DFT results

wurtzite AlN co-doped with Mg (25% of cation sites) and Ta (12.5% of cation sites), σ = 0, monodomain, single SQS configuration, Al30Mg12Ta6N48
functional: DFT-HSE06
remark: not checked against measurements
elastic constant C11: 308 GPa
elastic constant C12: 129 GPa
elastic constant C13: 111 GPa
elastic constant C33: 229 GPa
elastic constant C44: 96 GPa